Compound & Symmetry & System & Functional & Remark & Result \\
\hline
Ag2PdF6 & P42/mnm & valence-band holes & r2SCAN + SOC & The undoped crystal's own electrons and holes change the coefficient by 10 μV/K or more up to 10¹⁸ per cm³ at 600 K and up to 10²⁰ at 900 K, and the second set's often at heavier doping and lower temperature too. Those values, of which some even have their sign reversed, hang on the gap, and on giving electrons and holes the same relaxation time. r2SCAN usually makes a gap too narrow. HSE06 gives these bands a gap of 1.92 eV; The holes are so heavy that they may hop rather than move in bands, which the calculation assumes & Seebeck coefficient at 600 K (doping 1e+18 per cm³) 735 μV/K; Seebeck coefficient at 600 K (doping 1e+19 per cm³) 655 μV/K; Seebeck coefficient at 600 K (doping 1e+20 per cm³) 458 μV/K; Seebeck coefficient at 600 K (doping 1e+21 per cm³) 261 μV/K \\
SrBiO3 & R-3c & mobile electrons & HSE06 + SOC & - & Seebeck coefficient at 900 K (doping 1e+18 per cm³) 7 μV/K; Seebeck coefficient at 900 K (doping 1e+19 per cm³) 7 μV/K; Seebeck coefficient at 900 K (doping 1e+20 per cm³) 7 μV/K; Seebeck coefficient at 900 K (doping 1e+21 per cm³) 2 μV/K \\
AuAlTe2 & Pccm & - & HSE06 + SOC & - & undoped conductivity over relaxation time (900 K) 0.00068 ×10¹⁸ per Ω m s \\
Mg2CdSe3 & Cc & - & r2SCAN and r2SCAN+rVV10 & signs depend on the cell's orientation & Pockels coefficient (r51) -0.94 pm/V; Pockels coefficient (r13) -0.83 pm/V; Pockels coefficient (r31) -0.10 pm/V; Pockels coefficient (r53) 0.04 pm/V \\
NiAs-type RhTe & - & - & DFT (r2SCAN) & - & superconducting gap 0.39 meV; gap spread 81 %; London penetration depth 44 nm; coherence length 220 nm; Sommerfeld coefficient with phonon enhancement 4.5 mJ/(K² mol of formula units); states of both spins at Fermi level 0.58 per eV per atom \\
BaMg2OsH8 & P42/mmc & - & DFT (r2SCAN) & - & formation energy -0.5 eV per atom \\
BaMg2BiSb & P3m1 & - & r2SCAN+rVV10 & - & rms displacement along one axis at 0 K (Ba) 0.041 Å; rms displacement along one axis at 0 K (Mg) 0.062 Å; rms displacement along one axis at 0 K (Bi) 0.036 Å; rms displacement along one axis at 0 K (Sb) 0.040 Å \\
MnHfO4 & P2/c & - & r2SCAN+U and HSE06 & - & static dielectric constant 25 \\